Simulation summary

Crystal & Space group & Theory & Mean Hubbard parameter U for the p states of the most electronegative anion (ACBN0) [eV] \\
\hline
TiGe7O16 & Cmmm & PBEsol with ACBN0's U's & 8.6 \\